When DyPtIn in Pnma, no. 62 is calculated with r2SCAN (remark: 4f levels left out), the calculated band gap is 0.00 eV. When Zr4V4Ni3Ru in Pm, no. 6 is calculated with r2SCAN (remark: the magnetic order is undecided), the largest atomic magnetic moment is 0.99 Bohr magnetons, the μ_0M_s is 0.16 T and the magnitude of the spin polarization at the Fermi level is 8 %. We ran an optimally tuned hybrid (PBE-based) on Mg2CdZn2Te5 in C2, no. 5 and found that its SR exact-exchange weight from optimal tuning is 38.4 % and its spread Ω of the Wannier function used in the optimal tuning is 3.01 Å². We ran r²SCAN+rVV10 on lead-tin yellow type I (Pb2SnO4) in P42/mbc, no. 135 and found that its density ρ is 8.20 g cm⁻³, its formation energy ΔEcp relative to the most competing phases is -19 meV atom⁻¹ and its cohesion energy is 4.55 eV/atom. We ran r2SCAN on Ti6N in P-31c, no. 163 and found that its K0 is 140 GPa. We ran optB86b-vdW on Y2SiP in Cmcm, no. 63 and found that its magnetization M is 0.00 μB/atom. When a neutral O vacancy defect (Vac_O) in Ni2GaO2(BO3) ludwigite is calculated with r²SCAN+U, the vacancy-induced Δμ_tot is 0.00 Bohr magnetons. We ran r2SCAN on Hf3NbMn8 in P3m1, no. 156 and found that its ΔEf is -0.16 eV/atom. We ran r2SCAN on Hf2Al3C4 in P63/mmc, no. 194 and found that its surface energy γ of the lowest-energy face in its most stable termination at the carbon-rich limit is 1.40 J/m2 and its WF of the most easily formed facet in its most stable termination at the carbon-rich chemical potential limit is 4.13 eV. When MnRhAl2 in I4/mmm, no. 139 is calculated with r2SCAN, the K0 is 142 GPa. We ran the study of adsorption in HSE06 (starting from r²SCAN's structures) on a (111)-oriented Ag2C3S3 surface in P-1, no. 2 and found that its adsorption energy E_ads of CO calculated with the HSE06 hybrid functional is -0.43 eV. When AgIn2SbTe2 in Cm, no. 8 (no spin) is calculated with r²SCAN+rVV10, the density ρ is 5.82 g cm⁻³ and the cohesion energy is 2.98 eV/atom. When the (301) surface of Co4Pt5 in I4/mmm is calculated with RPBE, the DFT-RPBE adsorption energy Ead of molecularly adsorbed H2O is -0.26 eV. When a (210)-oriented ScPdGa surface in Pnma, no. 62 is calculated with PBEsol, the surface energy per unit area is 1.41 J/m2. When Sc16W15N48S in R3, no. 146 is calculated with r²SCANh, the mean atomic volume is 11.6 A^3/atom. We ran HSE06 on arsenopyrite-type FeSbS and found that its calculated band gap is 1.34 eV.